DFT results

| Compound | Case | Functional | Remark | Result |
|---|---|---|---|---|
| amorphous Si3N4 with 4.3 NH2 and 4.3 NH per nm² | reaction [C4H10O3Si]H* + RuO4 → [C4H10O3Si]ORuO2(OH)* at a full inhibitor layer of butyltrihydroxysilane (bound by Si(nBu)(OH)3 + NH2* → SiC4H11O3* + NH3; 3.4 per nm²), 1.16 nm² cell, gas at 10 Pa | transition-state theory on r²SCAN+rVV10 | not checked against measurements; its edge-sharing tetrahedra may be unusually reactive; one patch of a glass that a learned potential made; the slab has a lower form; with estimated vibrations | Arrhenius activation energy of the surface reaction starting from the adsorbed state at 250 °C 0.74 eV; log10 of the pre-exponential factor for the reaction from the adsorbed state in s⁻¹ at 250 °C 12.0; log10(k/s⁻¹) from the adsorbed state at 250 °C 4.8; log10 of the reverse rate constant in s⁻¹ at 250 °C -3.4; log10 γ (γ = reaction probability per collision) at 250 °C -7.4 |
| bare Ru(0001) | reaction RuCp2 → C10H9Ru* + H* (by C-H scission; RuCp2 = bis(cyclopentadienyl)ruthenium) at a full inhibitor layer of pyridine (bound by pyridine → pyridine*; 2.5 per nm²), 1.57 nm² cell, gas at 10 Pa | transition-state theory on r²SCAN+rVV10 | not checked against measurements; the inhibitors move aside, over an unknown barrier; with estimated vibrations | Arrhenius activation energy of the surface reaction starting from the adsorbed state at 250 °C 1.04 eV; log10 of the pre-exponential factor for the reaction from the adsorbed state in s⁻¹ at 250 °C 12.1; log10(k/s⁻¹) from the adsorbed state at 250 °C 2.1; log10 of the reverse rate constant in s⁻¹ at 250 °C 4.6; log10 γ (γ = reaction probability per collision) at 250 °C -7.5 |
| OH-terminated amorphous HfO2 (6.7 OH nm⁻²) | reaction O-H* + Hf(MeCp)2Me2 → O-Hf(MeCp)2Me* + CH4 (Hf(MeCp)2Me2 = dimethylbis(methylcyclopentadienyl)hafnium) at a full inhibitor layer of (dimethylamino)trimethylsilane (bound by SiMe3(NMe2) + H* → SiC3H9* + C2H7N; 2.5 per nm²), less one molecule per cell,, 1.19 nm² surface unit cell, gas-phase pressure of 10 Pa | transition-state theory on optB88-vdW//r²SCAN+rVV10 | not checked against measurements; one patch of a glass that a learned potential made; with estimated vibrations | Arrhenius activation energy of the surface reaction starting from the adsorbed state at 250 °C 1.40 eV; log10(k/s⁻¹) from the adsorbed state at 250 °C -1.9; log10 γ (γ = reaction probability per collision) at 250 °C -8.6 |
| bare Cu(111) | reaction Ru(dmbd)(CO)3 → Ru(CO)3* + dmbd* (Ru(dmbd)(CO)3 = tricarbonyl(2,3-dimethylbutadiene)ruthenium) at a full inhibitor layer of ethanol (bound by EtOH → C2H5O* + ½ H2; 4.7 per nm²), less one molecule per cell,, 1.48 nm² cell, gas at 10 Pa | transition-state theory on rev-vdW-DF2//r²SCAN+rVV10 | not checked against measurements; from a constrained structure, not a true saddle; the inhibitors move aside, over an unknown barrier; with estimated vibrations | Arrhenius activation energy of the surface reaction starting from the adsorbed state at 250 °C 0.77 eV; log10(k/s⁻¹) from the adsorbed state at 250 °C 3.6; log10 of the reverse rate constant in s⁻¹ at 250 °C 3.4; log10 of the forward turnover frequency in s⁻¹ at 250 °C, neglecting the reverse reaction -6.5 |
| hydroxylated monoclinic ZrO2(-111) facet bearing 4.5 bridging OH groups per square nanometer | reaction Ru(chd)(CO)3 → Ru(chd)(CO)2* + CO (Ru(chd)(CO)3 = tricarbonyl(1,3-cyclohexadiene)ruthenium), 1.33 nm² surface unit cell, gas-phase pressure of 10 Pa | transition-state theory on HSE06-D3(BJ)//r²SCAN+rVV10 | r2SCAN+rVV10 missed its lab check on sticking probabilities | Arrhenius activation energy of the surface reaction starting from the adsorbed state at 250 °C 1.49 eV; log10(k/s⁻¹) from the adsorbed state at 250 °C -1.5; log10 of the reverse rate constant in s⁻¹ at 250 °C 5.9; log10 γ (γ = reaction probability per collision) at 250 °C -11.2 |
| w-CoO(0001) with a bridging OH density of 5.7 × 10¹⁴ cm⁻² (Co native oxide model) | reaction [C2H3O2]* + MoCl5 → Cl* + [C2H3O2]MoCl4* at a full inhibitor layer of acetic acid (bound by AcOH + OH* → C2H3O2* + H2O; 5.7 per nm²), 1.40 nm² surface unit cell, gas-phase pressure of 10 Pa | transition-state theory on optB88-vdW//r²SCAN+rVV10 | not checked against measurements; from a constrained structure, not a true saddle; its electronic state is in doubt; the adsorbed precursor is ionized, so this holds only at about one per cell; this method nearly closes the oxide's gap; with estimated vibrations | Arrhenius activation energy of the surface reaction starting from the adsorbed state at 400 °C 0.96 eV; log10(k/s⁻¹) from the adsorbed state at 400 °C 5.1; log10 of the forward turnover frequency in s⁻¹ at 400 °C, neglecting the reverse reaction -0.1 |
| amorphous SiO2 with 4.1 OH per nm² | reaction Ru(tmm)(CO)3 → Ru(tmm)(CO)2* + CO (Ru(tmm)(CO)3 = tricarbonyl(trimethylenemethane)ruthenium) at a full inhibitor layer of tris(dimethylamino)(methyl)silane (bound by SiMe(NMe2)3 + H* → SiC5H15N2* + C2H7N; 1.4 per nm²), 1.45 nm² cell, gas at 10 Pa | transition-state theory on optB88-vdW//r²SCAN+rVV10 | not checked against measurements; one patch of a glass that a learned potential made; the slab has a lower form; with estimated vibrations | Arrhenius activation energy of the surface reaction starting from the adsorbed state at 250 °C 1.78 eV; log10(k/s⁻¹) from the adsorbed state at 250 °C -5.2; log10 of the reverse rate constant in s⁻¹ at 250 °C 12.2; log10 γ (γ = reaction probability per collision) at 250 °C -15.7 |
| OH-terminated amorphous InGaZnO4 (6.9 OH nm⁻²) | reaction OH* + BuSH → SBu* + H2O (BuSH = butanethiol), 1.16 nm² surface unit cell, gas-phase pressure of 10 Pa | transition-state theory on r²SCAN+rVV10 | this method missed its lab check on sticking probabilities; one patch of a glass that a learned potential made; the slab has a lower form | Arrhenius activation energy of the surface reaction starting from the adsorbed state at 250 °C 0.21 eV; log10 of the pre-exponential factor for the reaction from the adsorbed state in s⁻¹ at 250 °C 12.6; log10(k/s⁻¹) from the adsorbed state at 250 °C 10.6; log10 γ (γ = reaction probability per collision) at 250 °C -0.1 |
| OH-terminated amorphous Al2O3 (7.2 OH nm⁻²) | reaction O-H* + Mo(PhEt)2 → O-Mo(PhEt)(PhEt·H)* (Mo(PhEt)2 = bis(ethylbenzene)molybdenum), 2.22 nm² surface unit cell, gas-phase pressure of 10 Pa | transition-state theory on rev-vdW-DF2//r²SCAN+rVV10 | this method missed its lab check on sticking probabilities; a lower path may exist; one patch of a glass that a learned potential made; other bonds change too; the slab has a lower form | Arrhenius activation energy of the surface reaction starting from the adsorbed state at 250 °C 1.32 eV; log10(k/s⁻¹) from the adsorbed state at 250 °C -0.7; log10 of the reverse rate constant in s⁻¹ at 250 °C 3.3; log10 of the forward turnover frequency in s⁻¹ at 250 °C, neglecting the reverse reaction -6.6 |
| clean W(110) surface | reaction Mo(NtBu)2(NMe2)2 → Mo(NtBu)2(NMe2)* + NMe2* (Mo(NtBu)2(NMe2)2 = bis(tert-butylimido)bis(dimethylamido)molybdenum) at a full inhibitor layer of ethanol (bound by EtOH → C2H5O* + ½ H2; 6.7 per nm²), less one molecule per cell,, 1.48 nm² surface unit cell, gas-phase pressure of 10 Pa | transition-state theory on optB88-vdW//r²SCAN+rVV10 | not checked against measurements; its electronic state is in doubt; the reference layer relaxed to a lower form; with estimated vibrations | Arrhenius activation energy of the surface reaction starting from the adsorbed state at 250 °C 2.96 eV; log10(k/s⁻¹) from the adsorbed state at 250 °C -19.3; log10 of the forward turnover frequency in s⁻¹ at 250 °C, neglecting the reverse reaction -25.8 |
| OH-terminated amorphous Ta2O5 (4.7 OH nm⁻²) | reaction [C6H5N]H* + Ru(EtCp)2 → [C6H5N]Ru(EtCp)* + EtCpH (Ru(EtCp)2 = bis(ethylcyclopentadienyl)ruthenium) at a full inhibitor layer of aniline (bound by aniline + OH* → C6H6N* + H2O; 3.9 per nm²), 1.27 nm² surface unit cell, gas-phase pressure of 10 Pa | transition-state theory on HSE06-D3(BJ)//r²SCAN+rVV10 | not checked against measurements; a higher saddle may lie on the way; a spectator ligand has slipped on or left its metal; an unconfirmed saddle; one patch of a glass that a learned potential made; the slab has a lower form; with estimated vibrations | Arrhenius activation energy of the surface reaction starting from the adsorbed state at 250 °C 4.09 eV; log10(k/s⁻¹) from the adsorbed state at 250 °C -27.3; log10 of the reverse rate constant in s⁻¹ at 250 °C 7.9; log10 γ (γ = reaction probability per collision) at 250 °C -38.9 |
| bare Pt(111) | reaction MoCl5 → MoCl4* + Cl* at a full inhibitor layer of acetic acid (bound by AcOH → C2H3O2* + ½ H2; 7.2 per nm²), 1.67 nm² cell, gas at 10 Pa | transition-state theory on optB88-vdW//r²SCAN+rVV10 | not checked against measurements; a surface atom is drawn up, over an unknown barrier; an inhibitor lifts off the surface, over an unknown barrier; an unconfirmed saddle; each molecule is taken to wait as the bound ion; includes a rearrangement of the surface; the adsorbed precursor is ionized, so this holds only at about one per cell; the inhibitors move aside, over an unknown barrier; with estimated vibrations | Arrhenius activation energy of the surface reaction starting from the adsorbed state at 400 °C 2.03 eV; log10(k/s⁻¹) from the adsorbed state at 400 °C -3.3; log10 of the forward turnover frequency in s⁻¹ at 400 °C, neglecting the reverse reaction -7.0 |
| clean Mo(110) surface | reaction Mo(NMe2)4 → C8H23MoN4* + H* (by C-H scission; Mo(NMe2)4 = tetrakis(dimethylamido)molybdenum) at a full inhibitor layer of (dimethylamino)trimethylsilane (bound by SiMe3(NMe2) → SiC5H14N* + ½ H2; 2.0 per nm²), 1.54 nm² surface unit cell, gas-phase pressure of 10 Pa | transition-state theory on rev-vdW-DF2//r²SCAN+rVV10 | not checked against measurements; with estimated vibrations | Arrhenius activation energy of the surface reaction starting from the adsorbed state at 250 °C 1.23 eV; log10(k/s⁻¹) from the adsorbed state at 250 °C -2.4; log10 of the reverse rate constant in s⁻¹ at 250 °C 8.6; log10 γ (γ = reaction probability per collision) at 250 °C -17.0 |
| bare TiN(100) surface | reaction [C5H7O2]* + Zr(NMe2)4 → NMe2* + [C5H7O2]Zr(NMe2)3* (Zr(NMe2)4 = tetrakis(dimethylamido)zirconium) at a full inhibitor layer of acetylacetone (enol) (bound by Hacac → C5H7O2* + ½ H2; 3.4 per nm²), less one molecule per cell,, 1.78 nm² surface unit cell, gas-phase pressure of 10 Pa | transition-state theory on r²SCAN+rVV10 | not checked against measurements; with estimated vibrations | Arrhenius activation energy of the surface reaction starting from the adsorbed state at 250 °C 1.16 eV; log10 of the pre-exponential factor for the reaction from the adsorbed state in s⁻¹ at 250 °C 7.4; log10(k/s⁻¹) from the adsorbed state at 250 °C -3.7; log10 of the forward turnover frequency in s⁻¹ at 250 °C, neglecting the reverse reaction -12.1 |
| OH-terminated amorphous TiO2 (4.1 OH nm⁻²) | reaction O-H* + TiCl4 → O-TiCl3* + HCl at a full inhibitor layer of bis(dimethylamino)dimethylsilane (bound by SiMe2(NMe2)2 + H* → SiC4H12N* + C2H7N; 2.0 per nm²), 1.46 nm² surface unit cell, gas-phase pressure of 10 Pa | transition-state theory on HSE06-D3(BJ)//r²SCAN+rVV10 | not checked against measurements; from a constrained structure, not a true saddle; one patch of a glass that a learned potential made; the products lie above the transition state; with estimated vibrations | Arrhenius activation energy of the surface reaction starting from the adsorbed state at 250 °C 0.24 eV; log10(k/s⁻¹) from the adsorbed state at 250 °C 9.3; log10 γ (γ = reaction probability per collision) at 250 °C -4.0 |
| 4H-SiC(0001):H (one Si–H bond per topmost Si) | reaction Si-H* + Hf(NMe2)4 → Si-Hf(NMe2)3* + HNMe2 (Hf(NMe2)4 = tetrakis(dimethylamido)hafnium), 0.98 nm² surface unit cell, gas-phase pressure of 10 Pa | transition-state theory on HSE06-D3(BJ)//r²SCAN+rVV10 | r2SCAN+rVV10 missed its lab check on sticking probabilities; from a constrained structure, not a true saddle; on the hexagonally stacked one of this polytype's two terraces; with estimated vibrations | Arrhenius activation energy of the surface reaction starting from the adsorbed state at 250 °C 0.85 eV; log10(k/s⁻¹) from the adsorbed state at 250 °C 1.7; log10 γ (γ = reaction probability per collision) at 250 °C -10.7 |
| clean C54-TiSi2(001) surface | reaction MoO2Cl2 → MoOCl* + O* + Cl* (in which further bonds part too), 1.57 nm² surface unit cell, gas-phase pressure of 10 Pa | transition-state theory on optB88-vdW//r²SCAN+rVV10 | r2SCAN+rVV10 missed its lab check on sticking probabilities; a lower path may exist; other bonds change too; the slab has a lower form; with estimated vibrations | Arrhenius activation energy of the surface reaction starting from the adsorbed state at 250 °C 0.27 eV; log10(k/s⁻¹) from the adsorbed state at 250 °C 10.1; log10 of the reverse rate constant in s⁻¹ at 250 °C 4.1; log10 γ (γ = reaction probability per collision) at 250 °C 0.0 |
| clean Si0.5Ge0.5(100)-p(2×2) with buckled dimers | reaction PH3 → PH2* + H*, 1.22 nm² surface unit cell, gas-phase pressure of 10 Pa | transition-state theory on optB88-vdW//r²SCAN+rVV10 | r2SCAN+rVV10 missed its lab check on sticking probabilities; a lower path may exist; one random arrangement of the alloy | Arrhenius activation energy of the surface reaction starting from the adsorbed state at 250 °C 0.44 eV; log10(k/s⁻¹) from the adsorbed state at 250 °C 8.2; log10 of the reverse rate constant in s⁻¹ at 250 °C 4.6; log10 of the forward turnover frequency in s⁻¹ at 250 °C, neglecting the reverse reaction 4.6 |
| Mo native oxide, modeled as a-MoO3 with 4.1 OH/nm² | reaction O-H* + HfCp(OMe)3 → O-Hf(C5H5)(OMe)2* + MeOH (HfCp(OMe)3 = (cyclopentadienyl)trimethoxohafnium), 1.46 nm² surface unit cell, gas-phase pressure of 10 Pa | transition-state theory on rev-vdW-DF2//r²SCAN+rVV10 | this method missed its lab check on sticking probabilities; an upper limit; from a constrained structure, not a true saddle; includes a rearrangement of the surface; one patch of a glass that a learned potential made; with estimated vibrations | Arrhenius activation energy of the surface reaction starting from the adsorbed state at 250 °C 0.77 eV; log10(k/s⁻¹) from the adsorbed state at 250 °C 6.2 |
| bare cubic TaN(100), distorted | reaction Ru(dmpd)2 → C14H21Ru* + H* (by C-H scission, on the surface's metal atoms; Ru(dmpd)2 = bis(2,4-dimethylpentadienyl)ruthenium), 1.54 nm² surface unit cell, gas-phase pressure of 10 Pa | transition-state theory on rev-vdW-DF2//r²SCAN+rVV10 | this method missed its lab check on sticking probabilities; includes a rearrangement of the surface; its electronic state is in doubt; other bonds change too; the adsorbed molecule has a nearly broken bond; the ideal slab's distortion is peculiar to this cell | Arrhenius activation energy of the surface reaction starting from the adsorbed state at 250 °C 0.17 eV; log10(k/s⁻¹) from the adsorbed state at 250 °C 11.5 |
| native copper oxide modeled as Cu2O(100) with 5.6 bridging OH nm⁻² | reaction O-H* + HfCp(OMe)3 → O-Hf(C5H5)(OMe)2* + MeOH (HfCp(OMe)3 = (cyclopentadienyl)trimethoxohafnium), 1.43 nm² surface unit cell, gas-phase pressure of 10 Pa | transition-state theory on rev-vdW-DF2//r²SCAN+rVV10 | this method missed its lab check on sticking probabilities | Arrhenius activation energy of the surface reaction starting from the adsorbed state at 250 °C 0.06 eV; log10(k/s⁻¹) from the adsorbed state at 250 °C 12.8; log10 of the reverse rate constant in s⁻¹ at 250 °C 9.7; log10 γ (γ = reaction probability per collision) at 250 °C -0.9 |
| a-WO3 with 4.1 OH/nm² (W native oxide model) | reaction O-H* + RuCpEt(CO)2 → O-Ru(C5H5)(CO)2* + C2H6 (RuCpEt(CO)2 = dicarbonyl(cyclopentadienyl)(ethyl)ruthenium), 1.46 nm² surface unit cell, gas-phase pressure of 10 Pa | transition-state theory on r²SCAN+rVV10 | this method missed its lab check on sticking probabilities; a lower path may exist; one patch of a glass that a learned potential made | Arrhenius activation energy of the surface reaction starting from the adsorbed state at 250 °C 0.64 eV; log10 of the pre-exponential factor for the reaction from the adsorbed state in s⁻¹ at 250 °C 13.2; log10(k/s⁻¹) from the adsorbed state at 250 °C 7.0; log10 of the reverse rate constant in s⁻¹ at 250 °C -4.7; log10 γ (γ = reaction probability per collision) at 250 °C -4.4 |
| AlN(0001) with three NH2 and one NH3 per four surface Al atoms | reaction N-H* + SiMe2(NMe2)2 → N-SiMe2(NMe2)* + HNMe2 (SiMe2(NMe2)2 = bis(dimethylamino)dimethylsilane), 1.00 nm² surface unit cell, gas-phase pressure of 10 Pa | transition-state theory on ωB97M-V//r²SCAN+rVV10 | r2SCAN+rVV10 missed its lab check on sticking probabilities; the polar slab has an unscreened field | Arrhenius activation energy of the surface reaction starting from the adsorbed state at 250 °C 2.57 eV; log10(k/s⁻¹) from the adsorbed state at 250 °C -15.8; log10 γ (γ = reaction probability per collision) at 250 °C -28.0 |